Calculated properties

According to HSEsol, Cu3AgCl4 (I-42m, no. 121) (biaxially strained by +0.8% in the (001) plane) has a lowest zone-center optical phonon frequency (negative if imaginary) of 33.46 cm-1.
At the r2SCAN meta-GGA level, In4Ga3P2As5 (R3m, no. 160) shows a lowest zone-center optical phonon frequency (negative if imaginary) of 29.46 cm-1, an isotropic average of the lattice thermal conductivity tensor at 300 K of 14.75 W m⁻¹ K⁻¹, a 300 K lattice thermal conductivity (LTC) transverse to the c axis of 15.75 W m⁻¹ K⁻¹, a lattice thermal conductivity parallel to c (300 K) of 12.77 W m⁻¹ K⁻¹ and an average lattice thermal conductivity of the isotopically pure crystal at 300 K of 14.84 W m⁻¹ K⁻¹.
According to PET-MAD-S 1.6 (machine-learned potential), TiRuAl2 (F-43m, no. 216) has a lowest zone-center optical phonon frequency (negative if imaginary) of 173.8 cm-1.
At the rVV10 level, Sn3VS7Te (P3m1, no. 156) (in the Sn3ZrS7Te lattice) shows a lowest zone-center optical phonon frequency (negative if imaginary) of 16.58 cm-1.
At the HSE06 hybrid DFT level, MoCo (P4/mmm) (+2% biaxial strain in the (001) plane) shows a lowest zone-center optical phonon frequency (negative if imaginary) of 165.4 cm-1.
At the DFT (PBEsol) level, Mg4ZnO5 (R-3m) (at 12 GPa) shows a lowest zone-center optical phonon frequency (negative if imaginary) of 125.7 cm-1, an isotropic average of the lattice thermal conductivity tensor at 300 K of 22.45 W m⁻¹ K⁻¹, a 300 K lattice thermal conductivity (LTC) transverse to the c axis of 27.38 W m⁻¹ K⁻¹, a lattice thermal conductivity parallel to c (300 K) of 12.59 W m⁻¹ K⁻¹ and an average lattice thermal conductivity of the isotopically pure crystal at 300 K of 24.27 W m⁻¹ K⁻¹.
At the HSE06 hybrid DFT level, ordered Ni2Ga0.5Al0.5Sn (Pmmm, no. 47) shows a lowest zone-center optical phonon frequency (negative if imaginary) of 43.63 cm-1.
At the HSE06+D3 level, TiP2O6F2 (P-3m1) (+1.5% biaxial strain in the (0001) plane) shows a lowest zone-center optical phonon frequency (negative if imaginary) of 56.65 cm-1.
At the DFT (PBEsol) level, TiSi2C3 (P63mc, no. 186) shows a lowest zone-center optical phonon frequency (negative if imaginary) of 49.45 cm-1, a direction-averaged optical dielectric constant of 11.40, an isotropic average of the lattice thermal conductivity tensor at 300 K of 114.3 W m⁻¹ K⁻¹, a 300 K lattice thermal conductivity (LTC) transverse to the c axis of 148.3 W m⁻¹ K⁻¹, a lattice thermal conductivity parallel to c (300 K) of 46.33 W m⁻¹ K⁻¹ and an average lattice thermal conductivity of the isotopically pure crystal at 300 K of 128.4 W m⁻¹ K⁻¹.
According to r2SCAN meta-GGA, PbCd3Se2S2 (C2, no. 5) has a lowest zone-center optical phonon frequency (negative if imaginary) of 34.98 cm-1, a direction-averaged optical dielectric constant of 6.321 and a n∞ (orientational average) of 2.514.
According to DFT (PBEsol), ordered Mg2Ge0.5Si0.5O4 (P3m1, no. 156) has a lowest zone-center optical phonon frequency (negative if imaginary) of 133.2 cm-1, a direction-averaged optical dielectric constant of 3.051, an isotropic average of the lattice thermal conductivity tensor at 300 K of 5.749 W m⁻¹ K⁻¹, a 300 K lattice thermal conductivity (LTC) transverse to the c axis of 4.287 W m⁻¹ K⁻¹, a lattice thermal conductivity parallel to c (300 K) of 8.673 W m⁻¹ K⁻¹ and an average lattice thermal conductivity of the isotopically pure crystal at 300 K of 5.839 W m⁻¹ K⁻¹.
At the r2SCAN meta-GGA level, sodium tetrafluoroaurate(III) (I4/mcm, no. 140) shows a lowest zone-center optical phonon frequency (negative if imaginary) of 59.68 cm-1.